Simulation summary

HfTiCu (P4/nmm) by r2SCAN+rVV10 => V/N 16.6 Å3/atom
K2Sr2OI4 (Ibam), temperature: 300 by Boltzmann equation in PET-MAD, on a structure that the potential relaxed and DFT didn't => off-diagonal fraction κOD/κL at 300 K (phonon Boltzmann transport, MLFF) 27 %, 4ph share of the total scattering rate of heat-carrying phonons at 300 K (phonon BTE with an ML potential) 18 %, phonon mean-free-path at a normalised accumulated thermal conductivity of 0.5 at 300 K (Peierls–Boltzmann equation, ML interatomic potential) 2.9 nm
Sr3MoO6 (R-3) by HSE => computed energy gap 3.73 eV
RbScBr3 (P63/mmc) by r2SCAN+rVV10 => V/N 30.5 Å3/atom
TaNbS4 (P-6m2) by DFT-LDA => V/N 17.8 Å3/atom
anti-K2NiF4-type Ca4P2O by r2SCAN+rVV10 => V/N 21.4 Å3/atom
TiWO4 (C2/m) by r²SCAN => theoretical density 7.65 g cm⁻³, decomposition energy ΔEd (compound minus competing phases) 27 meV atom⁻¹, cohesive energy per atom 6.69 eV atom⁻¹, D(EF) 0.30 per eV per atom
Heusler YPd2Bi by r²SCAN => ΔHf -0.76 eV atom⁻¹
Na2LiInP2 (Ibam) by r2SCAN+rVV10 => computed Kane energy EP of the lowest direct interband transition 0.00 eV, computed offset of the absorption edge above Eg 0.39 eV
lithium molybdenum selenide (LiMo3Se3) (P6_3/m) by r2SCAN+rVV10 => ΔHf -0.67 eV atom⁻¹
chromium thiobromide (CrSBr) (Pmmn) by r²SCAN => m*_DOS,e 3.63 m0, effective electron mass mn* in the direction of lowest mass 0.25 m0, maximum directional electron effective mass 28.52 m0, CB to CB+1 separation ΔE at the CBM k-point 0.00 eV, DOS effective mass md* for holes 1.00 m0, lowest hole effective mass in any crystal direction 0.49 m0
CoCu (P4/mmm) by r²SCAN => V/N 11.2 Å3/atom